First-principles data

With DFT-r2SCAN, we obtain for the Se_Zn defect in sphalerite zinc monoselenide (charge +2, atom: Se with 4 Se at 2.56 to 2.60 Å, part of the defect) a QTAIM atomic charge of Se in the ground state of 0.36 e.